Calculated properties

| formula | space group | system | functional | remark | result |
|---|---|---|---|---|---|
| CuInTe$_2$(11$\bar{2}$0) slab | P3m1 | 4.4 Å thick | PET-MAD-S 1.6 (machine-learned potential) | - | γ$_{surf}$ 0.3 J/m2 |
| ZrSn2S3Se3 | Cm | sheet, 2 layers | DFT (LDA) | doubtful | CBM depth below vacuum 5.8 eV |
| CdNiO$_2$ | R$\bar{3}$m | - | DFT (LDA) | - | calculated gap between the highest occupied and lowest unoccupied levels 0.000 eV |
| VTaC$_2$(10$\bar{1}$0) slab | R$\bar{3}$m | 3.6 Å thick | DFT-PBE | - | mean distance to the closest neighbouring atom 2.036 angstrom; film thickness measured between the outermost atomic centers 2.221 angstrom; min. internuclear distance 1.987 angstrom |
| HfW$_3$Al$_2$C$_2$ | P3m1 | Fe replacing Al (Fe$_{\mathrm{Al}}$) (next to 6 Al and 6 W), site fraction 1/8 | DFT (LDA) | - | lattice parameter along the a axis 3.026 angstrom; lattice parameter c 13.57 angstrom; mean distance between the dopant and its 12 nearest neighbours 2.879 angstrom; change in cell volume per atom -0.519 % |
| YScSi$_2$O$_7$ | C2 | neutral Si vacancy (V$_{\mathrm{Si}}$), calculated in a cell of 33 atoms | DFT (r2SCAN) | doubtful: the run may have ended in a false, metastable or unconverged electronic or spin state | total spin moment per cell 4 μB; largest on-site spin moment 1.302 μB |
| PtNiAl$_2$ | I4/mmm | neutral Ni on the Al site (Ni$_{\mathrm{Al}}$) (site 2 of 2), calculated in a cell of 32 atoms | DFT-PBEsol | - | density of states within about 0.4 eV of the Fermi energy 0.469 states/eV per atom |
| CuPt-type In$_{0.5}$Ga$_{0.5}$As | - | neutral Ga on the As site (Ga$_{\mathrm{As}}$) (next to 1 Ga and 3 In), calculated in a cell of 28 atoms | DFT-PBE | doubtful | total spin moment per cell 0.248 μB; largest on-site spin moment 0.021 μB |
| monoclinic AgO(001) slab | - | 8.1 Å thick | PBE+D3(BJ) | doubtful: it includes the strain energy of another functional's geometry | γ$_{surf}$ 0.9 J/m2 |
| TiSiO$_4$(010) slab | Cmmm | 15.6 Å thick | SCAN | - | VBM depth below vacuum 7.8 eV |
| Cd2P2O7 | C2/m | - | MACE-MPA-0+D3(BJ) (machine-learned potential) | - | E$_f$ -2.1 eV per atom |
| Ta$_2$NbC$_3$(001) slab | I4/mmm | 6.7 Å thick | DFT-PBE | - | E$_{vac}$ − E$_F$ 3.6 eV |